When the reaction GaCH3(g) → GaCH3* (adsorption of a growth species) on clean GaP(110) (1.25 nm² cell) is calculated with r²SCAN+rVV10, the shortest bond from the adsorbed Ga to the surface's Ga is 2.52 Å and the shortest bond from the adsorbed Ga to the surface's P is 2.78 Å.